Calculated properties

r²SCAN+rVV10 gives a titanium monosilicide (001)/barium carbonate (001) junction (remark: this method failed a lab check: work of separation) a W_sep of 0.94 J/m^2.

r²SCAN+rVV10 predicts that a PrMg(100)/BST50(110) [perovskite (100)] junction (remark: this method failed a lab check: work of separation) has a W_sep of 3.42 J/m^2.

r²SCAN+rVV10 gives lead(111)/tungsten carbide-type tantalum nitride (10−10) a W_sep of 0.91 J/m^2, a work of adhesion (capped at twice the metal surface energy) of 0.91 J/m^2, a contact angle of 16 ° and an interfacial distance of 2.58 angstrom.

r²SCAN+rVV10 gives a silver indium telluride (001)/yttrium orthosilicate (10-1) junction a W_sep of 0.63 J/m^2, a minimum interfacial distance of 2.06 angstrom and an interface dipole potential of 0.33 eV.

r²SCAN+rVV10 predicts that CuAu(101) on WSi2(001) (molybdenum disilicide structure) has a W_sep of 2.65 J/m^2, a work of adhesion (capped at twice the metal surface energy) of 2.65 J/m^2, a contact angle of 28 ° and an interfacial distance of 1.95 angstrom.

r²SCAN+rVV10 gives P4/mmm NbIr(100) on Cmcm Sr2Ta2O7(010) (remark: this method failed a lab check: work of separation) a W_sep of 2.34 J/m^2.

r²SCAN+rVV10 predicts that an indium bismuthide (001)/dysprosium(10-10) junction has a W_sep of 1.96 J/m^2, a minimum interfacial distance of 2.93 angstrom and a contact potential difference (CPD) of 1.04 eV.

r²SCAN+rVV10 gives a calcium oxide (100)/Y2MoO6(110) junction a W_sep of 0.25 J/m^2, a minimum interfacial distance of 2.63 angstrom and an interface dipole potential of -0.75 eV.